At the HSE06 level, a Si vacancy near the interface of SiO2 on Si(001) (model 3) (8.8 Å into the Si from interface 2, at a site bonded to 4 Si) (remark: one site in one model; one charge is only metastable; this method missed its lab check) shows an unrelaxed charge transition level (+2 → +1, initial-state geometry) with respect to the valence band top of Si of 0.01 eV, a lattice relaxation energy following the vertical +2 → +1 transition of 0.20 eV, an unrelaxed charge transition level (+1 → +2, initial-state geometry) with respect to the valence band top of Si of -0.37 eV, a lattice relaxation energy following the vertical +1 → +2 transition of 0.18 eV and a mass-weighted distortion ΔQ (+2/+1) of 2.5 amu^½ Å.

At the HSE06 level, a Si vacancy near the interface of Si3N4 on Si(001) (9.3 Å into the Si from interface 2, at a site bonded to 4 Si) (remark: one site in one model; a nearby site is lower; a lower state of another sort isn't counted; this method missed its lab check) shows an unrelaxed charge transition level (+2 → +1, initial-state geometry) with respect to the valence band top of Si of 0.10 eV, a lattice relaxation energy following the vertical +2 → +1 transition of 0.09 eV, an unrelaxed charge transition level (+1 → +2, initial-state geometry) with respect to the valence band top of Si of -0.11 eV, a lattice relaxation energy following the vertical +1 → +2 transition of 0.12 eV and a mass-weighted distortion ΔQ (+2/+1) of 1.7 amu^½ Å.

According to HSE06, Si_2O≡Si dangling bond near the interface in Si(001)/SiO₂/HfO₂ (in the silicon layer, 0.5 Å away from interface 4 with SiO₂, bottom (001) face) (remark: one site in one model; this method failed its lab check) has an unrelaxed charge transition level (-1 → 0, initial-state geometry) with respect to the valence band top of Si of 0.54 eV, a lattice relaxation energy following the vertical -1 → 0 transition of 0.56 eV and a mass-weighted distortion ΔQ (0/-1) of 3.2 amu^½ Å.

At the HSE06 level, a Si dangling bond (backed by three Si, a model of the Pb1 centre) near the interface of Si₄O₅N₂ on a Si(001) substrate (1.1 Å deep in Si, measured from interface 2) (remark: one site in one model; this method failed its lab check) shows an unrelaxed charge transition level (0 → -1, initial-state geometry) with respect to the valence band top of Si of 1.40 eV, a lattice relaxation energy following the vertical 0 → -1 transition of 0.27 eV, an unrelaxed charge transition level (-1 → 0, initial-state geometry) with respect to the valence band top of Si of 0.69 eV, a lattice relaxation energy following the vertical -1 → 0 transition of 0.44 eV and a mass-weighted distortion ΔQ (0/-1) of 2.6 amu^½ Å.